Calculated properties

| formula | system | method | remark | result |
|---|---|---|---|---|
| germanium monovacancy near the interface of GeO2 with the (001) face of germanium | 2.1 Å into the Ge from interface 1, at a site bonded to 4 Ge | HSE06 | one site in one model; one charge is only metastable; the defect moves or rebonds away from this site; includes a wider rearrangement of the stack; not converged with the cell's size; this method missed its lab check | defect level (-2/-3) above E_V of germanium 1.60 eV; separation of the Ge conduction-band bottom from the -2/-3 charge-state transition level, E_CBM − ε -0.94 eV; (-2/-3) charge transition level above the a-GeO2 VBM 5.15 eV; depth of the (-2/-3) defect level below the conduction band edge of amorphous GeO2 0.04 eV |
| near-interface O vacancy in HfO2/Ge(001) | 0.4 Å into the amorphous HfO2 from interface 1, the upper (001) face of Ge against HfO2 | HISS | one site in one model; one charge is only metastable; includes a wider rearrangement of the stack; the carrier is trapped on other atoms nearby; the same calculation in HSE06 missed its lab check | defect level (+1/0) above E_V of germanium -0.26 eV |
| interstitial H near the interface of pseudomorphic Ge on Si(001) | 7.3 Å into the Ge from interface 1, bonded to 2 Ge at charge +1, bonded to 1 Ge at charge -1 | HSE06 | one site in one model; one charge is only metastable; a charge may be bound only by the small cell; this method missed its lab check | defect level (0/-1) above E_V of germanium -0.25 eV; separation of the Ge conduction-band bottom from the 0/-1 charge-state transition level, E_CBM − ε 0.69 eV; defect level (0/-1) above E_V of silicon 0.71 eV; separation of the Si conduction-band bottom from the 0/-1 charge-state transition level, E_CBM − ε 0.41 eV |